Computed values

- C in Fd-3m, nearest-neighbor Ge_C–O_C pair, charge -1, spin 1/2, about C1 symmetry, nucleus: C with 4 C at 1.53 to 1.55 Å, 2.32 Å from the atom with the most spin: DD-PBE0 on HSE06 geometries isotropic HFCC for ¹³C 23.2 MHz, b(¹³C) (where A∥ = a + 2b) 2.14 MHz, net spin within the atom's Voronoi cell 0.019 electrons
- 4H-SiC in P63mc, nearest-neighbor Cl_C–Ti_Si pair, 4H polytype, charge +2, spin 1/2, on the quasi-cubic site of C and the quasi-cubic site of Si, about Cs symmetry, nucleus: C with 3 Si at 1.82 to 1.85 Å and 1 Ti at 2.03 Å, 2.03 Å from the atom with the most spin, mean of 2 alike: hybrid DFT (HSE06) isotropic HFCC for ¹³C -8.24 MHz, b(¹³C) (where A∥ = a + 2b) 2.56 MHz, net spin within the atom's Voronoi cell 0.027 electrons, net s-electron spin within the atom's projector augmented-wave sphere -0.001 electrons, local p-channel spin population (PAW-sphere projection) 0.004 electrons